Compound  System  Theory  Result
transition state for the gas-phase silylation reaction AlCl3 + Si2H6 → Al(SiH3)Cl2 + SiH3Cl  singlet pathway  ωB97X-D3(BJ)  abs(ν_imag) 313 cm-1; net charge of the first reactant fragment from Hirshfeld population analysis -0.22 e
transition state of the gas-phase oxygen transfer Ru(C6H6) + N2O → RuO(C6H6) + N2  triplet pathway, step 2 of 2  ωB97X-D3(BJ)  abs(ν_imag) 622 cm-1; bond length d_Ru–N of the additional bond between the two reacting species 2.23 Å; MBO of the extra Ru–N bond between the two reactants 0.38; net charge of the first reactant fragment from Hirshfeld population analysis 0.36 e; fragment spin population of reactant 1 1.03
transition state of the gas-phase abstraction WH2Cp2 + CH3 → WHCp2 + CH4  along the doublet reaction coordinate  ωB97X-D3(BJ)  abs(ν_imag) 286 cm-1; net charge of the first reactant fragment from Hirshfeld population analysis 0.03 e; fragment spin population of reactant 1 0.21
transition state of the gas-phase reaction CoCp2 + Si(OH)4 → Co(OSi(OH)3)Cp + CpH  quartet path; second reactant: a molecular model of a silanol, in a model with no Si-H; surface modeled: silica  ωB97X-D3(BJ)  abs(ν_imag) 1193 cm-1; net charge of the first reactant fragment from Hirshfeld population analysis 0.12 e; fragment spin population of reactant 1 2.93
the transition state of the gas-phase abstraction Ru(cymene)(chd) + OH → Ru(cyclo[C(CH(CH3)2)CHCHC(CH2)CHCH])(chd) + H2O  doublet path; chd: 1,3-cyclohexadiene, cymene: p-cymene  ωB97X-D3(BJ)  abs(ν_imag) 1437 cm-1; bond length d_Ru–O of the additional bond between the two reacting species 2.15 Å; MBO of the extra Ru–O bond between the two reactants 0.45; net charge of the first reactant fragment from Hirshfeld population analysis 0.15 e; fragment spin population of reactant 1 0.94
transition state of the gas-phase ligand exchange Ti(N(CH3)2)3Cp + BH3 → TiH(N(CH3)2)2Cp + BH2N(CH3)2  singlet pathway, elementary step 2 of 2  ωB97X-D3(BJ)  abs(ν_imag) 98 cm-1; bond length d_Ti–B of the additional bond between the two reacting species 2.81 Å; MBO of the extra Ti–B bond between the two reactants 0.25; net charge of the first reactant fragment from Hirshfeld population analysis 0.25 e
the transition state of the gas-phase abstraction Ru(CH2CHCHCH2)(PhEt) + OH → Ru(cyclo[C(CHCH3)CHCHCHCHCH])(CH2CHCHCH2) + H2O  doublet path; PhEt: ethylbenzene  ωB97X-D3(BJ)  abs(ν_imag) 1532 cm-1; bond length d_Ru–O of the additional bond between the two reacting species 2.12 Å; MBO of the extra Ru–O bond between the two reactants 0.45; net charge of the first reactant fragment from Hirshfeld population analysis 0.17 e; fragment spin population of reactant 1 0.94
the transition state of the gas-phase ligand exchange Pt(CH3)2(cod) + AlH3 → PtH(CH3)(cod) + AlH2(CH3)  singlet path, step 1 of 2; cod: 1,5-cyclooctadiene  ωB97X-D3(BJ)  abs(ν_imag) 126 cm-1; bond length d_Pt–Al of the additional bond between the two reacting species 2.66 Å; MBO of the extra Pt–Al bond between the two reactants 0.35; net charge of the first reactant fragment from Hirshfeld population analysis 0.29 e
GeCl4 + N2H4 → GeCl3NHNH2 + HCl TS (protolysis, gas phase)  singlet pathway  ωB97X-D3(BJ)  abs(ν_imag) 163 cm-1; net charge of the first reactant fragment from Hirshfeld population analysis -0.28 e
transition state of the gas-phase reaction HfCl4 + cyclo[NHSiH2NHSiH2] → Hf(cyclo[NSiH2NHSiH2])Cl3 + HCl  singlet path; second reactant: a molecular model of a silazane ring of two Si; surface modeled: silicon nitride  ωB97X-D3(BJ)  abs(ν_imag) 143 cm-1; net charge of the first reactant fragment from Hirshfeld population analysis -0.02 e
transition state for the gas-phase silylation reaction Co(CH2CHCH2)(CO)3 + SiH4 → Co(SiH3)(CO)3 + CH3CHCH2  singlet pathway  ωB97X-D3(BJ)  abs(ν_imag) 752 cm-1; bond length d_Co–H of the additional bond between the two reacting species 1.46 Å; MBO of the extra Co–H bond between the two reactants 0.58; net charge of the first reactant fragment from Hirshfeld population analysis 0.02 e
the transition state of the gas-phase silylation CrO2Cl2 + Si2H6 → CrO2(SiH3)Cl + SiH3Cl  singlet path  ωB97X-D3(BJ)  abs(ν_imag) 245 cm-1; bond length d_Cr–Si of the additional bond between the two reacting species 2.81 Å; MBO of the extra Cr–Si bond between the two reactants 0.32; bond length d_Cl–Si of the additional bond between the two reacting species 2.71 Å; MBO of the extra Cl–Si bond between the two reactants 0.20; net charge of the first reactant fragment from Hirshfeld population analysis -0.15 e
transition state of the gas-phase reaction Mo(cyclo[CH2CHCHCHCHCHCH])(CO)2 + B(OH)(OSiH3)2 → MoH(cyclo[CH2CHCHCHCHCHCH])(OB(OSiH3)2)(CO)2  singlet path; second reactant: a molecular model of boron's hydroxyl; surface modeled: silica  ωB97X-D3(BJ)  abs(ν_imag) 1141 cm-1; net charge of the first reactant fragment from Hirshfeld population analysis 0.26 e
Rh(CH2CHCH2)(CO)2 + HCl → RhCl(CO)2 + CH3CHCH2 TS (protolysis, gas phase)  singlet pathway  ωB97X-D3(BJ)  abs(ν_imag) 1132 cm-1; bond length d_Rh–H of the additional bond between the two reacting species 1.83 Å; MBO of the extra Rh–H bond between the two reactants 0.21; net charge of the first reactant fragment from Hirshfeld population analysis 0.27 e
transition state of the gas-phase reaction Si(CH3)2(N(CH3)2)2 + Si(OH)(NH2)3 → Si(CH3)2(N(CH3)2)(OSi(NH2)3) + HN(CH3)2  singlet path; second reactant: a molecular model of a silanol on nitride; surface modeled: silicon nitride  ωB97X-D3(BJ)  abs(ν_imag) 144 cm-1; net charge of the first reactant fragment from Hirshfeld population analysis 0.31 e
transition state of the gas-phase abstraction Ru(C6H6)(chd) + NH2 → Ru(cyclo[CH2CHCHCHCHCH])(C6H6) + NH3  doublet path; chd: 1,3-cyclohexadiene  ωB97X-D3(BJ)  abs(ν_imag) 1366 cm-1; net charge of the first reactant fragment from Hirshfeld population analysis 0.07 e; fragment spin population of reactant 1 0.42